Calculated properties

crystal	symmetry	system	theory	remark	result
a-SiO2 (4.1 OH/nm²) after the reaction O-H* + Mo(NMe2)4 → O-Mo(NMe2)3* + HNMe2	-	H2 adsorbed, 1.45 nm² cell	HSE06-D3(BJ)//r2SCAN+rVV10	not checked against measurements; one patch of a glass that a learned potential made; the adsorbed molecule has a nearly broken bond; the slab has a lower form	energy change on adsorption of the intact molecule (negative if bound) 0.10 eV
CH3NCH2 on the mixed aluminum/nickel-terminated NiAl (110) surface	-	-	r2SCAN+rVV10//rev-vdW-DF2	the same calculation in rev-vdW-DF2 missed its lab check	adsorption energy E_ads (negative = bound) -1.30 eV; E_f [CH4(g)/NH3(g)/H2(g) reference] 2.19 eV
NiSi (nickel monosilicide)	Pnma, #62	freestanding (001) thin film (t = 0.84 nm), 12 atomic layers, both faces Si-terminated and cut 0.59 Å above the next Ni layer, with 5.9 N atoms/nm² adsorbed in an ordered layer on the top face	PBEsol on rescaled r2SCAN geometries	-	density of states at the Fermi energy per conductor atom 0.475 states/(eV atom)
loss of O⁺ from gas-phase WO2(OH)2⁺ leaving neutral WO(OH)2	-	-	ωB97M-V//ωB97X-D3(BJ)	not checked against measurements	ΔE_diss(0 K) 9.94 eV
a-InZnO (In:Zn = 1:3)	-	In atom (bonded to 5 O; 3.60 Å from the defect) at an O vacancy (charge 0; the missing O was bonded to 3 In and 1 Zn; nearest metals In at 2.0 Å, In at 2.0 Å, In at 2.7 Å, Zn at 2.7 Å and Zn at 2.9 Å)	HSE06 on r2SCAN geometries	such values missed their lab check, which had only other elements; a learned potential made the glass; it may ionize in a larger cell	¹¹⁵In C_Q 258 MHz
TiI4 on H-covered Ru(0001) (θ_H = 1 ML, fcc hollows)	-	coverage 0.99 per nm², intact	vdW-DF2	not checked against measurements	adsorption energy (negative if bound) -0.57 eV
gas-phase dissociative electron attachment e⁻ + Zr(CF3)(OMe)3 → Zr(CF3)(OMe)2 + OCH3⁻	-	-	r2SCAN-D4//ωB97X-D3(BJ)	not checked against measurements	thermodynamic threshold energy at 0 K 3.30 eV
an N dangling bond (backed by three Ga) near the interface of SiO2 on the polar faces of Al0.25Ga0.75N	-	0.9 Å into the Al0.25Ga0.75N from interface 2, the N face, (000-1), of Al0.25Ga0.75N against SiO2, total charge 0, reaction: N• + H2 → N-H + H	DFT-r2SCAN	one path at one site in one model; a route with other bond changes is lower; a higher saddle may be missing; only H's modes are counted; not checked against measurements	ZPE correction to the forward barrier (H) 0.059 eV; ZPE correction to E_a,fwd with D in place of H 0.042 eV; ZPE correction to the reverse activation energy (H) 0.042 eV; ΔE_ZPE,rev (D) 0.030 eV; zero-point vibrational energy (ZPVE) correction to the energy of reaction, with H 0.017 eV; ZPE correction to ΔE_rxn with D in place of H 0.012 eV